r²SCAN predicts that Na diffusion by exchange with a vacancy in hexagonal TaN in P-6m2 (on the Ta sublattice, in a pair with one Ta vacancy) (remark: not checked against measurements; a structure wasn't relaxed in its final electronic state; activation energies built on it missed their lab check) has a migration barrier within the (001) plane of 3.18 eV, an upper limit on the migration energy for diffusion in all three dimensions of 4.66 eV and an energy of the highest solute–vacancy exchange transition state above the lowest-energy solute–vacancy pair of 0.76 eV.
PBEsol on r²SCAN geometries predicts that Sc diffusion by exchange with a vacancy in trigonal Nb2N in P-31m (on the Nb sublattice, in a pair with one Nb vacancy) (remark: not checked against measurements; activation energies built on it missed their lab check) has a migration barrier within the (001) plane of 3.22 eV, an upper limit on the migration energy for diffusion in all three dimensions of 3.71 eV and an energy of the highest solute–vacancy exchange transition state above the lowest-energy solute–vacancy pair of 2.35 eV.
optB86b-vdW on r²SCAN geometries gives diffusion of interstitial vanadium in cubic TaC in Fm-3m (remark: not checked against measurements) a barrier to long-range 3D migration of 0.89 eV and a formation energy of the highest transition state for V migration, referenced to bulk V of 8.53 eV.
optB86b-vdW on r²SCAN geometries predicts that Mo diffusion by exchange with a vacancy in cubic RuSi in Pm-3m (on the Ru sublattice, in a pair with one Ru vacancy) (remark: not checked against measurements; an upper bound; activation energies built on it missed their lab check) has a barrier to long-range 3D migration of 3.33 eV and an energy of the highest solute–vacancy exchange transition state above the lowest-energy solute–vacancy pair of 3.25 eV.